formula & symmetry & method & remark & result \\
\hline
tetragonal Bi$_3$Ba$_4$KO & I4/mcm, no. 140 & r2SCAN+rVV10 & - & slope of E$_g$ versus pressure 32.9 meV/GPa; calculated V(dE_g/dV) -0.89 eV; calculated dE_g^dir/d ln V -0.46 eV; B 27.0 GPa \\
monoclinic FeK$_2$P$_2$S$_6$ & P2$_1$/c, no. 14 & HSE06 & - & calculated minimum vertical gap between the valence and conduction bands 3.45 eV \\
tetragonal NbPa$_2$AgO$_8$ & I$\bar{4}$, no. 82 & HSE06 & - & calculated minimum vertical gap between the valence and conduction bands 3.53 eV; calculated energy gap including spin-orbit interaction 3.29 eV; calculated smallest same-k valence-to-conduction gap with SOC 3.38 eV \\
rhombohedral ordered Ba$_{0.5}$Sr$_{0.5}$RuO$_4$ & R$\bar{3}$, no. 148 & r²SCAN & - & maximum local spin magnetic moment μ$_{spin}$ within a sphere 0.80 μ_B \\
ScGa2Ge & P4/mmm & r²SCAN & - & ε″ (interband, 0.5 eV) 84; ε″ (interband, 0.75 eV) 81; ε″ (interband, 1 eV) 56; ε″ (interband, 1.25 eV) 35; ε″ (interband, 1.5 eV) 28; ε″ (interband, 2 eV) 27 \\
rhombohedral Sm$_3$Ce$_5$N$_8$ & R$\bar{3}$m, no. 166 & HSE06 & 4f levels left out & calculated band gap E$_g$ 0.0 eV \\
LaNiAuAl2 & P4/nmm & r²SCAN & - & DOS at E$_F$ with SOC 0.67 per eV per atom \\
rhombohedral Pd$_2$IrMg$_4$ & R$\bar{3}$m, no. 166 & r²SCAN & - & color coordinate L* 84; a* coordinate in CIELAB color space -1; b* 6; C*$_{ab}$ 6 \\